With DFT (r2SCAN), we obtain for cubic Pt₅O₈ (space group F4̄3m) a ρ_calc of 10.49 g/cm³, a mean distance to the closest neighbouring atom of 2.067 Å, an a-axis lattice constant of 8.872 Å and a first-shell ⟨d⟩ at the Pt site of 2.080 Å.
With GW (G0W0 from PBEsol), we obtain for tetragonal I (space group I4/mmm) (6 GPa) a DOS near E_F (about ±0.2 eV) of 0.423 states/eV per atom and an average Fermi velocity of 14.07 10⁵ m/s.
With r2SCAN+D3(BJ), we obtain for orthorhombic HfTe₅ (space group Cmcm) a maximum first-shell Te–neighbour separation r_max of 3.605 Å.
With DFT-PBEsol, we obtain for orthorhombic Ca₂Nb₂SnGe (space group Cmcm) (-0.5% uniaxial strain parallel to [010]) a volume per atom of 22.7 A^3/atom.
With DFT (r2SCAN), we obtain for trigonal CoAu₂SnIn (space group P3m1) (magnetic moments reversed on every other (0001) plane) a DOS near E_F (about ±0.4 eV) of 0.461 states/eV per atom and a maximum site-projected spin moment of 1.667 μB.
Calculations on orthorhombic TaSn₂ (space group Fddd) with vdW-DF-cx yield a DOS near E_F (about ±0.4 eV) of 0.504 states/eV per atom.
With evGW@r2SCAN, we obtain for triclinic PtSe₅SF₂ (space group P1) a calculated E_g^dir of 2.278 eV.
Calculations on orthorhombic BaSc₄O₇ (space group Pmn2₁) (fixed BaGa₄O₇ cell) with PBE0 yield a calculated E_g^dir of 6.738 eV and a median energy of optical transitions of 10.75 eV.
Calculations on WRhNi2 (space group I4/mmm) with DFT-PBEsol yield a DOS near E_F (about ±0.2 eV) of 0.705 states/eV per atom and an average Fermi velocity of 3.266 10⁵ m/s.
Calculations on MnN2Se2 (space group P-3m1) (+3% biaxial strain in the (0001) plane) with vdW-DF2 yield a DOS near E_F (about ±0.2 eV) of 0.196 states/eV per atom, a spin polarisation of the electronic states near the Fermi level of -60.29 % and a maximum site-projected spin moment of 2.961 μB.
With WC, we obtain for tetragonal HfPtIn₅ (space group P4/mmm) a volume per atom of 21.7 A^3/atom.
With PBE0, we obtain for monoclinic BaMnAs₂O₈ (space group C2/m) a calculated E_g of 3.86 eV.
With evGW0@r2SCAN, we obtain for tetragonal Li₄Sr₄Bi₃Sb (space group I4mm) (-0.75% uniaxial strain parallel to [100]) a calculated E_g of 1.39 eV.
Calculations on cubic ZrCo₅ (space group F4̄3m) (-3.6% uniaxial strain parallel to [111]) with DFT (LDA) yield a total energy per atom referenced to zero strain of 12.87 meV per atom and a uniaxial tensile stress (negative in compression) of -10.15 GPa.
Calculations on rhombohedral CrP₂Se₆ (space group R3) with DFT (r2SCAN) yield a net magnetic moment μ of 0.22 μ_B/atom.
With DFT (LDA), we obtain for tetragonal TaVSi (space group P4/nmm) a DOS near E_F (about ±0.2 eV) of 0.551 states/eV per atom.
Calculations on tetragonal Hf₂Al (space group I4/mmm) with DFT-PBEsol yield a Debye temperature derived from elastic moduli of 254.9 K.
Calculations on monoclinic Pd₇Sn₃ (space group C2/m) (biaxially strained by +1% in the (001) plane) with DFT (r2SCAN) yield an a-axis lattice constant of 14.56 Å, a b of 4.184 Å, a lattice parameter c of 5.664 Å, a ρ_calc of 10.99 g/cm³, a mean distance to the closest neighbouring atom of 2.705 Å and a minimum first-shell distance around Sn of 2.684 Å.
With PET-OMat-S (machine-learned potential), we obtain for orthorhombic Ga₅AlN₆ (space group Pmm2) an E_form of -0.67 eV atom⁻¹.
With PET-OMAD-S (machine-learned potential), we obtain for A15 V₃Si (+0.75% uniaxial strain parallel to [111]) a total energy per atom referenced to zero strain of 0.469 meV per atom and a uniaxial tensile stress (negative in compression) of 1.595 GPa.
With evGW0@PBEsol, we obtain for CB4Cl6O (space group R3m) (at 1 GPa) a calculated E_g of 6.87 eV.
With DFT-PBEsol, we obtain for monoclinic Ag₂InBi₂ (space group P2₁/m) an E_form of 0.07 eV atom⁻¹.
With MS-PBEl, we obtain for tetragonal Pd₅AuSb (space group P4/mmm) an E_form of -0.27 eV atom⁻¹.
With PBEsol+D3(BJ), we obtain for tetragonal AgCuZnSiSe₄ (space group I4̄) (remark: doubtful: the gap is so narrow that the bands may be inverted) a directionally averaged hole effective mass (harmonic mean) of 0.150 mₑ.
With DFT (r2SCAN), we obtain for rhombohedral CsPtF₆ (space group R3̄m) (-2% uniaxial strain parallel to [11̄00]) an a-axis lattice constant of 7.868 Å, a lattice parameter c of 7.915 Å, a ρ_calc of 5.137 g/cm³, a mean distance to the closest neighbouring atom of 2.045 Å and an average transverse strain of 0.469 %.
With r2SCAN+D3(BJ), we obtain for monoclinic PtNb₂Se₆ (space group C2/m) (biaxially strained by +1.6% in the (010) plane) a volume per atom of 22.6 A^3/atom.
Calculations on orthorhombic PdO₂F (space group C222₁) with DFT-PBEsol yield a volume per atom of 11.4 A^3/atom.
Calculations on ZnIn2Se4 (space group R3m) (+1% biaxial strain in the (0001) plane) with HSE06+D3 yield a calculated E_g of 0.79 eV. Experiment gives unstrained ZnIn2Se4 (phase not stated) a band gap of 1.82 eV (one of three discrepant reported values).
Calculations on Mn4Fe2PbAs (space group P-4m2) with PBEsol+DMFT yield a largest screened d-shell local moment in the paramagnetic phase of 3.111 μB and a largest equal-time local magnetic moment of any d shell of 3.350 μB.
Calculations on monoclinic C₃₁H₁₉N₃ (space group Cc) (1.5 GPa) with SCC-DFTB+LJ (tight binding) yield a calculated E_g of 2.74 eV.
Calculations on orthorhombic Cu₂MnGeSe₄ with MACE-MPA-0 (machine-learned potential) yield a lowest q = 0 optical phonon frequency ν_opt (minus sign if imaginary) of 36.51 1/cm.
With r2SCAN+D3(BJ), we obtain for monoclinic C₂H₄Bi₄ (space group Cc) a volume per atom of 20.7 A^3/atom.